Calculated properties

W substituting for Si at the (211) twin boundary in C11b WSi2, one antisite atom per 0.85 nm²
functional: RPBE
remark: not checked against measurements
ΔE_seg for the lowest-energy segregation site, bulk WSi2 substitutional reference (negative = attractive): -3.08 eV